Compound; Symmetry; Method; Remark; Result
ZnAlBS4; I-4, tetragonal; r²SCAN+rVV10; -; "shear modulus of elasticity 36 GPa; Young's modulus E 93 GPa"
orthorhombic Ba2SiO4; Pnma, orthorhombic; r²SCANh; -; "ion-clamped dielectric constant 3.25; lowest Γ-point optical vibrational wavenumber 48 cm⁻¹; wavenumber of the highest vibrational mode at the Brillouin zone center with TO–LO splitting 993 cm⁻¹"
MgTi4O8; F-43m, cubic; r²SCAN, from the optical spectrum; -; Drude plasma energy ħω_p 0.95 eV
Zr2B3; Cmcm; r²SCAN; -; ΔHf -0.93 eV per atom
Na3TeF; Pm-3m; DD-RSH-CAM with spin-orbit coupling; -; computed bandgap 4.19 eV
CaNiGe2O6; C2/c, monoclinic; r²SCAN+U; without scattering by spins; "a-axis lattice thermal conductivity κ_lat at room temperature (r2SCAN+U, phonon BTE) 5.30 W m-1 K-1; r2SCAN+U phonon thermal conductivity in the b direction at room temperature from the Boltzmann transport equation 4.61 W m-1 K-1; lattice thermal conductivity along the c axis at room temperature (BTE, r2SCAN+U) 7.19 W m-1 K-1; phonon thermal conductivity κph in the direction where it is highest, from the Boltzmann equation with r2SCAN+U at room temperature 7.40 W m-1 K-1; directionally averaged isotopically pure lattice thermal conductivity κ_lat at room temperature from the Boltzmann transport equation with r²SCAN+U 5.82 W m-1 K-1"
BaInSn; P-6m2, hexagonal; r²SCAN; -; ΔHf -0.65 eV per atom
ScSbO3; R3m, rhombohedral; r²SCAN; -; "highest piezoelectric coupling k² for thickness-longitudinal vibration 17.0 %; maximum longitudinal piezoelectric coefficient d33 25.1 pC/N; largest e33 over all crystal orientations 1.58 C m⁻²; highest e31,f of a substrate-clamped film 1.21 C m⁻²; maximum piezoelectric voltage constant g33 173.5 mV m/N; largest ratio of the squared effective piezoelectric coefficient e31,f to the absolute permittivity 11.2 GPa"